First-principles data

| formula | symmetry | case | theory | remark | isotropic ²⁹Si hyperfine coupling a [MHz] | axial ²⁹Si hyperfine coupling b (A∥ = a + 2b) [MHz] |
|---|---|---|---|---|---|---|
| 4H-SiC | P6₃mc | complex formed by silicon-site beryllium and silicon-site titanium, 4H polytype, charge 0, spin 1, on the hexagonal site of Si and the quasi-cubic site of Si, about Cs symmetry, nucleus: Si with 4 C at 1.86 to 1.90 Å, 1.86 Å from the atom with the most spin, mean of 2 alike | r2SCAN on HSE06 geometries | the isotropic part lacks core polarization | 12.5 | 0.27 |
| diamond cubic Si | Fd3̄m | complex formed by a substitutional gold impurity and a substitutional antimony impurity, charge -1, spin 1/2, about Cs symmetry, nucleus: Si with 4 Si at 2.36 to 2.37 Å, 5.89 Å from the atom with the most spin, mean of 2 alike | DD-PBE0 on HSE06 geometries | the isotropic part lacks core polarization | -31.9 | -4.20 |
| beta-Si3N4 | P63/m | C on Si's site next to Ti on Si's site, charge -3, spin 1/2, about C1 symmetry, nucleus: Si with 4 N at 1.70 to 1.76 Å, 2.95 Å from the atom with the most spin | r2SCAN on HSE06 geometries | the isotropic part lacks core polarization | -7.35 | -0.94 |
| HfSiO4 | I41/amd | La on Hf's site next to interstitial H, charge +1, spin 1/2, about C1 symmetry, nucleus: Si with 4 O at 1.60 to 1.65 Å, 1.65 Å from the atom with the most spin | PBEsol on HSE06 geometries | the defect's images may have set the spin's place; the isotropic part lacks core polarization | 19.1 | -0.76 |
| alpha-quartz SiO₂ | P3₂21 | complex formed by oxygen-site sulfur and silicon-site tin, charge +3, spin 1/2, about C1 symmetry, nucleus: Si with 4 O at 1.57 to 1.75 Å, 2.95 Å from the atom with the most spin | PBEsol on HSE06 geometries | the isotropic part lacks core polarization | 1.80 | -0.39 |